First-principles data

DFT-r2SCAN gives orthorhombic BAsO3 (Fdd2) a density of 2.53 g/cm³, an energy above competing phases of 66 meV/atom and a cohesive energy of 5.36 eV/atom.
DFT-PBEsol gives trigonal NbLi3O4 (P-3m1) a calculated least direct gap of 5.02 eV.
r2SCAN+U predicts that LiFe3O4 (C2/m) has a density of 5.07 g/cm³ and an energy above competing phases of 27 meV/atom.
DFT-r2SCAN gives monoclinic PO2 (Cm) a density of 2.72 g/cm³, an energy above competing phases of 37 meV/atom and a cohesive energy of 4.96 eV/atom. When P2O4 (phase not stated) is measured, the density is 2.54 g/cm³ (molecular formula P4O8).